First-principles data

According to r²SCAN+rVV10, ZnIn2TeS3 (Pm) (orbitals: In S Te Zn) has a relative S-p weight at the conduction band edge of the isolated layer of 20 %, a Te s-orbital character of the CBM in the freestanding monolayer of 0.00 %, a relative Te-p weight at the conduction band edge of the isolated layer of 5 %, a Zn s-orbital character of the CBM in the freestanding monolayer of 8 % and a Zn d-orbital contribution to the CBM of an isolated layer of 0.00 %.